DFT results

Crystal  Symmetry  System  Theory  Formation energy [eV per atom]
tungsten monophosphide  P-6m2, no. 187  -  DFT-PBEsol  -0.48
ordered W0.5Mo0.5S2  Cm, no. 8  atomically thin sheet, 1L  PBE+D3(BJ)  -0.88
Ga3Ti  Pm-3m, no. 221  -  PET-OMat-S (machine-learned potential)  -0.32
Au2CuSn3  P-6m2  -  DFT-PBEsol  -0.18